Computed values

## orthorhombic CuHgSi2O6 (space group Imma, no. 74)
DFT (r2SCAN) results
E_form: -1.9 eV/atom